First-principles data

Q: What does PET-MAD-S 1.6 (machine-learned potential) give for ordered Ga0.25Al0.75Sb [Pm]?
A: The mean atomic volume is 29.4 A^3/atom.

Q: What does GGA-PBE give for a slab model of the (001) surface of Na3PS4 (sodium thiophosphate) (around 14 Å in thickness, indices relative to the ordered structure's axes, outermost S exchanged for O)?
A: The IP is 4.85 eV.

Q: What does HSE give for the (001) Th2CeO6 surface [Immm] (11.7-Å-thick slab)?
A: The IP is 5.27 eV.

Task: estimate the rSCAN result for the (11-20) surface plane of GaAs (gallium arsenide) [P63/mmc] (7.5-Å-thick slab).
Answer: D(E) averaged from about 0.4 eV below to about 0.4 eV above EF 0.393 states/eV per atom

Task: estimate the SevenNet-0 (machine-learned potential) result for the B_Ge defect (site 1 of 2) in GeSi2N4 [Pm] (1-in-4 replacement).
Answer: substitutional energy -0.07 eV

Task: estimate the PET-OMAD-S (machine-learned potential) result for the (010) TiIrSi2 surface [Pmc21] (9.3-Å-thick slab).
Answer: surface energy per unit area 1.62 J/m²

Task: estimate the HSE06@PBE result for a 2D sheet of Pt3S3TeSe2 (remark: doubtful).
Answer: IP 5.74 eV

Q: What does GGA-PBE give for the O_N defect (next to 2 Sc and 4 Zr) in Zr3ScN4 [Pm-3m] (1-in-16 replacement)?
A: The D(E) averaged from about 0.4 eV below to about 0.4 eV above EF is 0.309 states/eV per atom.

Q: What does GGA-PBEsol give for Sn4S5Te2Se [Cm]?
A: The ΔEf is -0.31 eV/atom.

Task: estimate the PET-MAD-S 1.6 (machine-learned potential) result for the Zr_La defect in LaYCu2Sb4 [P4mm] (1-in-4 replacement).
Answer: substitutional energy 1.84 eV

Task: estimate the SevenNet-l3i5 (machine-learned potential) result for a neutral O interstitial in Zn2SnGeO6 [R3] (40-atom cell, from the pure elements).
Answer: formation energy 2.26 eV

Task: estimate the GGA-PBEsol result for the neutral V_Hf defect in HfNi2Si2 [I4/mmm] (cell size N_atoms = 25).
Answer: mean radial displacement of the defect's first coordination shell (positive outward) 0.001 angstrom and maximum host-atom displacement 0.080 angstrom